Compound, Symmetry, Case, Functional, Remark, Result, measured
orthorhombic C₄HfNbW₂, "Pmm2, #25", -, GGA-PBEsol, -, formation energy -0.35 eV/atom, -
tetragonal ordered Sr₀.₅Ca₀.₅PdSi, "P4mm, #99", -, GGA-PBEsol, -, bulk modulus 59 GPa, -
rhombohedral AgRhSe₂, "R3̄m, #166", -, PET-OMAD-S (machine-learned potential), -, lowest optical phonon at the zone centre (negative if imaginary) 46.38 cm⁻¹, -
rhombohedral ordered Cd₀.₅Zn₀.₅Ga₂O₄, "R3m, #160", -, GGA-PBEsol, -, formation energy -1.71 eV/atom, -
rhombohedral Ca₂FN, "R3̄m, #166", -, PET-OMAD-S (machine-learned potential), without LO-TO splitting, highest zone-center phonon 476 cm-1, -
Li2H6PtO6, P-3, -, HSE06+D3, -, volume 7.3 Å³/atom, -
monoclinic ordered CsNa₁.₅Li₀.₅P, "Pm, #6", -, CAM-B3LYP, -, theoretical band gap 3.56 eV, -
orthorhombic MoSi₂Ti₃, "Fmm2, #42", -, PET-MAD-S 1.6 (machine-learned potential), -, formation energy -0.69 eV/atom, -
In2O3, Pbcn, +1.5% biaxial strain in the (001) plane, MS-PBEl, -, theoretical band gap 1.15 eV, "unstrained In2O3 (cubic, Ia-3): band gap = 2.8 eV"
cubic BiInNb₆, "Pm3̄, #200", -, GGA-PBEsol, -, lattice constant a 5.289 Å; density 9.890 g/cm³; mean distance to the nearest neighbour 2.711 Å, -
rhombohedral CrF₆Ni, "R3̄, #148", -, r2SCAN meta-GGA, -, magnetic moment 0.00 μB/atom, -
monoclinic Ca₂CoFe₃P₂Si₂, "C2, #5", -, r2SCAN meta-GGA, -, formation energy -0.58 eV/atom, -
tetragonal ordered AuIn₀.₂Al₀.₈, "P4/mmm, #123", -, GGA-PBEsol, -, formation energy -0.26 eV/atom, -
cubic AuILi₂, "Fm3̄m, #225", -, ωB97X, -, theoretical band gap 3.85 eV, -
rhombohedral BiCsF₆K₂, "R3, #146", -, rMS-RPBEl, -, volume 23.9 Å³/atom, -
In2Al5P4As3, R3m, -, HSE06 hybrid DFT, -, electron effective mass 0.33 m_e, -